Rh(hfac)(CO)2 adsorbed on Rh(211) precovered with 10.1 H per nm², 1.78 nm² cell, hfac: hexafluoroacetylacetonate by r2SCAN+rVV10//rev-vdW-DF2 (remark: the same calculation in rev-vdW-DF2 missed its lab check on clean surfaces; the slab's lower magnetic state isn't used) → adsorption energy (negative values indicate binding) -3.87 eV
CF₂ adsorbed on α-quartz SiO₂(101̄0) with 7.6 vicinal silanols per nm², adsorbed without dissociation, 0.76/nm² by r2SCAN+rVV10 (remark: this method missed its lab check; at best metastable, as a reacted form is lower in r2SCAN+rVV10) → E_ads (negative for stable adsorption) -0.48 eV
SiH2Cl2 adsorbed on Si-terminated Mo3Si(110) precovered with 8.9 Cl per nm², 1.35 nm² cell by RPBE//rev-vdW-DF2 (remark: the same calculation in rev-vdW-DF2 missed its lab check on clean surfaces; it may split as it lands) → adsorption energy (negative values indicate binding) 0.11 eV
NiCl2 adsorbed on Ni/Si-terminated NiSi(111) precovered with 2.6 Si per nm², 1.16 nm² cell by optB88-vdW//rev-vdW-DF2 (remark: the same calculation in rev-vdW-DF2 missed its lab check on clean surfaces; it may split as it lands) → adsorption energy (negative values indicate binding) -3.55 eV, weakening of adsorption relative to the clean surface (positive if weaker) 0.49 eV
I on PtSi(011) (b < a < c), Si-terminated and precovered with 15.8 Si adatoms/nm², simulation cell of 1.58 nm² in the surface plane by rev-vdW-DF2 (remark: this method missed its lab check on clean surfaces; the surface itself rearranges; the layer rearranges into a lower form than its reference; the search may have missed a lower arrangement of the layer) → adsorption energy (negative values indicate binding) -2.76 eV, weakening of adsorption relative to the clean surface (positive if weaker) -0.04 eV
CoCp2 adsorbed on bare GaAs(110), coverage 0.74 per nm², intact by RPBE-D3//r2SCAN+rVV10 (remark: the same calculation in r2SCAN+rVV10 missed its lab check) → E_ads (negative for stable adsorption) -0.86 eV
Ru(chd)(CO)3 adsorbed on Al-terminated RuAl(100) precovered with 22.3 Ru per nm², 1.61 nm² cell, chd: 1,3-cyclohexadiene by rev-vdW-DF2 (remark: this method missed its lab check on clean surfaces; the surface itself rearranges; the layer rearranges into a higher form than its reference, and a lower one may exist; an adsorbate's ring lies on the surface, and has nearly left its metal; it may split as it lands; the search may have missed a lower arrangement of the layer) → adsorption energy (negative values indicate binding) -5.42 eV
Zr(NMe2)4 adsorbed on a free monolayer of WSe2, adsorbed without dissociation, 0.66/nm² by RPBE-D3//r2SCAN+rVV10 (remark: not checked against measurements) → E_ads (negative for stable adsorption) -0.91 eV
adsorbed atomic Cl on the Al-terminated (001) surface of θ-phase CuAl₂ with a preadsorbed Cu coverage of 5.5 nm⁻², simulation cell of 1.46 nm² in the surface plane by optB88-vdW//rev-vdW-DF2 (remark: the same calculation in rev-vdW-DF2 missed its lab check on clean surfaces; the layer has a lower arrangement that the search missed) → adsorption energy (negative values indicate binding) -3.99 eV, weakening of adsorption relative to the clean surface (positive if weaker) -0.06 eV
Ti(NMe2)4 adsorbed on GaN(0001), with OH on three in four of the top Ga atoms and H2O on the rest, adsorbed without dissociation, 0.95/nm² by RPBE-D3//r2SCAN+rVV10 (remark: not checked against measurements; the slab has an unscreened polarization field; the surface is metastable, as it has a lower form; at best metastable, as a reacted form is lower in r2SCAN+rVV10) → E_ads (negative for stable adsorption) -0.72 eV
H₂ on Co/Si-terminated CoSi(100) with 17.9 preadsorbed H atoms/nm², simulation cell of 1.17 nm² in the surface plane by RPBE//rev-vdW-DF2 (remark: the same calculation in rev-vdW-DF2 missed its lab check on clean surfaces) → adsorption energy (negative values indicate binding) 0.02 eV
WCl₆ adsorbed on Si(100)-(2×1) with one OH and one H per dimer, all OH on the same side of the row, adsorbed without dissociation, 0.85/nm² by HSE06-D3//r2SCAN+rVV10 (remark: not checked against measurements; its spin isn't that in which it was relaxed; the program warned about an electronic state; the gap nearly closes, so it's sensitive to the cell and method; the surface is metastable, as it has a lower form; at best metastable, as a reacted form is lower in r2SCAN+rVV10) → E_ads (negative for stable adsorption) -0.81 eV
pyridine adsorbed on fluorinated anatase TiO2(001), with 4.7 terminal F per nm², adsorbed without dissociation, 0.78/nm² by ωB97M-V//r2SCAN+rVV10 (remark: not checked against measurements; the real surface's reconstruction is left out) → E_ads (negative for stable adsorption) -1.44 eV
Mo(CO)₆ on Si-terminated tetragonal MoSi₂(112) in the presence of preadsorbed hydrogen (4.8 × 10¹⁴ atoms/cm²), simulation cell of 1.65 nm² in the surface plane by rev-vdW-DF2 (remark: this method missed its lab check on clean surfaces) → adsorption energy (negative values indicate binding) -0.46 eV
MeOH adsorbed on Ge(111), with one H on each top Ge atom, adsorbed without dissociation, 0.80/nm² by HSE06-D3//r2SCAN+rVV10 (remark: not checked against measurements) → E_ads (negative for stable adsorption) -0.21 eV